Calculated properties

According to DFT-HSE06, HgLi₂SiO₄ (I-42m) has a theoretical minimum vertical gap between the valence and conduction bands of 3.77 eV, a theoretical energy gap including spin-orbit interaction of 2.69 eV and a theoretical direct gap Eg,dir with spin-orbit coupling included of 3.74 eV.

According to r²SCAN+rVV10 shifted to the HSE06 gap, rubidium calcium thulium bromide (RbCaTmBr₆) (P-31c) has a long-wavelength index of refraction of 1.72, a high-frequency relative permittivity of 2.95, a refractive index n (λ = 589 nm) of 1.75, a Δn(λ → ∞) of 0.008, a birefringence value (Δn) at λ = 589 nm of 0.009 and an Abbe number of 34.

According to DFT-r2SCAN, Ag₂GeS₃ (Cc) has an effective mass of holes at 4° to the c-axis of 0.79 m0, a mh* along b of 1.8 m0 and a mh* (4° from a*) of 3.6 m0.

At the DFT-r2SCAN level, LiCaP (Pnma) shows an elastic stiffness constant C44 of 53.8 GPa, an elastic stiffness constant C55 of 37.5 GPa and an elastic stiffness constant C66 of 49.0 GPa.

At the r²SCAN+U level, Na3NiGa2O6 (C2/m) shows a formation energy of -1.86 eV/atom.

At the DFT-r2SCAN level, intermetallic NbPtAu (Cmcm) shows an average volume per atom of 16.7 A^3/atom.

According to DFT-r2SCAN, Y3Pd2Ag3 (P-62m) has a resistivity–mean free path product along the worst axis of 15.9 ×10⁻¹⁶ Ω m².

According to DFT-r2SCAN, Sr2AgAu (Pmc21) has a real part ε1 of the complex permittivity for 633 nm light of -6.5 and an optical dielectric constant (imaginary part, 633 nm) of 9.3.

At the DFT-r2SCAN level, AgMo6Se8 (R-3) shows a real part ε1 of the complex permittivity for 633 nm light of 16 and an optical dielectric constant (imaginary part, 633 nm) of 10.

According to DFT-r2SCAN, AlZn₂Ir₂NiTi₃ (Amm2) has an elastic stiffness constant C11 of 234 GPa, an elastic stiffness constant C12 of 125 GPa, an elastic stiffness constant C13 of 128 GPa, an elastic stiffness constant C22 of 286 GPa, an elastic stiffness constant C23 of 144 GPa and an elastic stiffness constant C33 of 284 GPa.

At the DFT-r2SCAN level, barium lanthanum tantalum nitride (BaLa₂Ta₂N₆) (I4/mmm) shows an orbital-resolved DOS at EF for Ba 5d (eV⁻¹ per Ba atom) of 0.093, an orbital-resolved DOS at EF for La 5d (eV⁻¹ per La atom) of 0.013, an orbital-resolved DOS at EF for La 4f (eV⁻¹ per La atom) of 0.007, an orbital-resolved DOS at EF for Ta 5d (eV⁻¹ per Ta atom) of 0.012 and an orbital-resolved DOS at EF for N 2p (eV⁻¹ per N atom) of 0.040.

According to DFT-r2SCAN, LaNiPt4 (P6/mmm) has a bulk modulus K of 185 GPa.